Simulation summary

With r2SCAN + a Boltzmann size-effect model, we obtain for Ta3B4 (Immm, orthorhombic) (single-crystalline, (101) top surface, in-plane current with I ⟂ [010], specularity parameter p = 0 at all surfaces) (remark: not checked against measurements; its bulk resistivity comes from a calculation that missed its lab check) a 295 K resistivity of a square nanowire, 5 nm × 5 nm cross-section of 36.1 μΩ-cm, a 295 K resistivity of a square nanowire, 10 nm × 10 nm cross-section of 23.4 μΩ-cm and a 295 K resistivity of a square nanowire, 20 nm × 20 nm cross-section of 17.0 μΩ-cm.